PBEsol with the coupling to phonons gives Pt₂Mo (#71) a Sommerfeld coefficient of 6.36 mJ/(mol K²).
PBEsol with the coupling to phonons predicts that KBa2Nb3O9 (P-3m1) has a Sommerfeld coefficient of 7.97 mJ/(mol K²).
PBEsol with the coupling to phonons gives In₃S₄ (#227) a Sommerfeld coefficient of 12.28 mJ/(mol K²).
PBEsol with the coupling to phonons predicts that Zr₃YN₄ (#221) has a Sommerfeld coefficient of 8.56 mJ/(mol K²).
PBEsol with the coupling to phonons gives Sr₁₀Sb₄O₃ (#139) a Sommerfeld coefficient of 26.35 mJ/(mol K²).
PBEsol with the coupling to phonons predicts that ScTi4N5 (C2/m) has a Sommerfeld coefficient of 12.85 mJ/(mol K²).
PBEsol with the coupling to phonons gives La3ZnO (Imma) a Sommerfeld coefficient of 9.53 mJ/(mol K²).
PBEsol with the coupling to phonons gives GaSc₃N₂ (#194) a Sommerfeld coefficient of 8.20 mJ/(mol K²).
PBEsol with the coupling to phonons gives Zr₂Te₃ (#148) a Sommerfeld coefficient of 8.03 mJ/(mol K²).
PBEsol with the coupling to phonons predicts that Pd2CuSi4 (R-3m) has a Sommerfeld coefficient of 10.35 mJ/(mol K²).
PBEsol with the coupling to phonons predicts that shandite-type In₂Rh₃S₂ has a Sommerfeld coefficient of 11.80 mJ/(mol K²).
PBEsol with the coupling to phonons gives GaHf₂C (#194) a Sommerfeld coefficient of 3.23 mJ/(mol K²).